Formula, Symmetry, System, Theory, Remark, Result
(100)-oriented As2 Pd1 Y1 surface, "P4/nmm, No. 129", 12.0 Å thick film, r2SCAN+D3(BJ), "doubtful: the cells may differ in a second way, such as a distortion that only some of them made, so their differences needn't come from the stated change", γ_surf 1.36 J/m^2
La2 Po1 S2, "P-3m1, No. 164", -, DFT (r2SCAN), -, a 4.760 angstrom; cell parameter along the c axis 7.979 angstrom
La1 Pd3 S4, "Pm-3n, No. 223", "neutral B in an interstitial position, supercell of 32 atoms", PBEsol+DMFT, -, maximum PM-phase persistent d-shell moment 0.091 μ_B; maximum instantaneous local moment of a d shell 0.893 μ_B
C1 Ni1 Pt1 Y2, "P4/mmm, No. 123", "neutral Pt vacancy, 30-site supercell, all Δμ = 0 relative to the elemental phases", hybrid DFT (HSE06), doubtful: it includes the strain energy of another functional's geometry, energy of formation 2.28 eV
Au1 Cs1 Te1, "Pmma, No. 51", "neutral Cs-on-Au antisite, 24-site supercell, all Δμ = 0 relative to the elemental phases", DFT (r2SCAN), -, energy of formation -0.37 eV
beta-Nb2C, -, -, DFT (PBEsol), -, V/N 13.7 Å³/atom
O4 Ti1 W1, "P21, No. 4", "neutral O vacancy (site 4 of 4), supercell of 24 atoms", hybrid DFT (HSE06), -, calculated largest Eg near the Fermi energy 0.550 eV; calculated energy gap between occupied and unoccupied states 0.550 eV
(100)-oriented Ba3 Ga2 Pd2 surface, "Immm, No. 71", 10.9 Å thick film, WC, doubtful: it includes the strain energy of another functional's geometry, γ_surf 0.78 J/m^2
Hg3 Rb2 S8 Sn2, "P-1, No. 2", -, r2SCAN+D3(BJ)-ATM, -, ΔHf -0.70 eV per atom
Mg3 Nb6 O11, "P-3m1, No. 164", "Rh on the Mg site (4-fold site), 1 in every 6 substituted", MACE-MPA-0 (machine-learned potential), -, ΔE_sub 6.01 eV
Mn1 Pt1 S2 Se2, "P2/m, No. 10", -, hybrid DFT (HSE06), not the ground state; doubtful: it includes the strain energy of another functional's geometry, energy relative to the composition-weighted average of MnPtSe4 and MnPtS4 in their P2/m forms 8.939 meV atom⁻¹
2H-SiC, "P63mc, No. 186", -, DFT (r2SCAN), -, median optical transition energy E_med 7.978 eV
Cs1 Fe1 Mo2 O8, "P-3, No. 147", "neutral Fe-on-Mo antisite, supercell of 36 atoms", evGW@r2SCAN, not the ground state, calculated largest Eg near the Fermi energy 4.730 eV; calculated energy gap between occupied and unoccupied states 4.730 eV
ordered MoSe0.5Te1.5, "C2/m, No. 12", "two-dimensional crystal, 1 layer thick", rMS-RPBEl, -, calculated lowest direct band-gap energy E_dir 1.181 eV
ordered Sn0.75Si0.25O2, "P3, No. 143", -, rigid-ion Morse (force field), -, V/N 24.6 Å³/atom
ScZr2Rh4Zn, R-3m, "Hg substituting for Zn, 1 in 4", hybrid DFT (HSE06), doubtful: it includes the strain energy of another functional's geometry, ΔE_sub 0.72 eV
Lu1 Po2 Tl1, "R-3m, No. 166", -, PET-MAD-S 1.6 (machine-learned potential), -, ΔHf -0.89 eV per atom
(100)-oriented La1 Mg1 Pd1 Si2 surface, "I-4m2, No. 119", 8.3 Å thick film, hybrid DFT (HSE06), -, work function Φ 3.67 eV
As1 Ba1 Ga1 Rh2, "I4mm, No. 107", -, DFT (PBEsol), -, wavenumber of the lowest-lying optical phonon at the Brillouin zone centre (negative if imaginary) 94.77 cm⁻¹
(110)-oriented Sc4 Y1 surface, "I4/m, No. 87", 10.4 Å thick film, DFT (r2SCAN), -, γ_surf 1.32 J/m^2
(010)-oriented O6 Sn1 Ta2 surface, "C2/m, No. 12", 7.7 Å thick film, mBEEF, -, E_vac − E_VBM 6.05 eV
Ca2 Pb2 S1 Te3, "I4/mmm, No. 139", -, MS0, -, calculated energy gap 0.97 eV
Hf3 Se4 Te2, "C2/m, No. 12", "two-dimensional crystal, 1 layer thick", r2SCAN+D3(BJ), -, E_vac − E_CBM 4.82 eV
(110)-oriented Al2 Cu1 Ni1 surface, "Fm-3m, No. 225", 4.1 Å thick film, HISS, doubtful: it includes the strain energy of another functional's geometry, γ_surf 1.47 J/m^2
Al1 In1 N4 Y2, "Pm, No. 6", "Pb on the Al site, 1 in every 4 substituted", BLYP, -, total spin moment ms of the cell 0.926 μ_B; largest local magnetic moment (spin contribution) 0.226 μ_B
In1 Y2 Zn2, "P4/mbm, No. 127", "neutral C in an interstitial position, supercell of 30 atoms", DFT (r2SCAN), -, DOS within ~0.4 eV of EF 0.655 states/eV per atom
Hg8N4ICl3, P-3m1, -, DFT (PBEsol), -, V/N 26.5 Å³/atom
Bi1 S7 Ta4, "Cm, No. 8", middle pair, rVV10, -, DOS within ~0.4 eV of EF 0.518 states/eV per atom
(11-20)-oriented Ag1 Ba2 Si1 surface, "R3m, No. 160", 4.6 Å thick film, r2SCAN+SOC, -, work function Φ 2.44 eV
(110)-oriented ordered Sr0.5Ca1.5Ge surface, "Pmc21, No. 26", 8.5 Å thick film, HSE12s, -, calculated energy gap 0.33 eV
As2 S1 Se2, "R-3m, No. 166", "two-dimensional crystal, 2 monolayers", r2SCAN+D3(BJ), -, E_vac − E_CBM 4.47 eV
(100)-oriented Ge2 Hf1 Ta2 Ti1 surface, "I4mm, No. 107", 3.8 Å thick film, DFT (r2SCAN), -, calculated energy gap 0.00 eV